## Ti2PdAl8 (P4/mmm)
r²SCAN results
E_f: -0.44 eV atom⁻¹

## PuCuAg2O6 (No. 12)
r2SCAN+U results
E_f: -1.29 eV atom⁻¹

## AuCu3-type Pd3La
r²SCAN results
E_f: -0.82 eV atom⁻¹

## K2PtSe2O6 (No. 12)
r2SCAN+rVV10 results
E_f: -1.15 eV atom⁻¹

## Cu3PdSr2Sb4 (No. 115)
r²SCAN results
E_f: -0.57 eV atom⁻¹

## PuMnCl6 (No. 12)
r2SCAN+U+rVV10 results
E_f: -1.87 eV atom⁻¹

## Mo8VTa3 (No. 71)
r²SCAN results
E_f: -0.15 eV atom⁻¹

## SrMnGa3 (Pm-3m)
r²SCAN results
E_f: -0.35 eV atom⁻¹

## C24H24Cu2N6O12 (No. 2)
r2SCAN+rVV10 results
E_f: -0.29 eV atom⁻¹

## GdCrB4 (Pbam)
r²SCAN results
E_f: -0.65 eV atom⁻¹

## C18H10S2 (No. 14)
r2SCAN+rVV10 results
E_f: 0.05 eV atom⁻¹

## La3NSe3 (No. 12)
r2SCAN+rVV10 results
E_f: -2.18 eV atom⁻¹

## Y2CuSn6 (Cmmm)
r²SCAN results
E_f: -0.42 eV atom⁻¹

## ScEr3Tl4S8 (No. 166)
r2SCAN+rVV10 results
E_f: -1.70 eV atom⁻¹

## In7Sr11 (No. 225)
r²SCAN results
E_f: -0.46 eV atom⁻¹

## SmAuAs2 (Pnma)
r²SCAN results
E_f: -0.87 eV atom⁻¹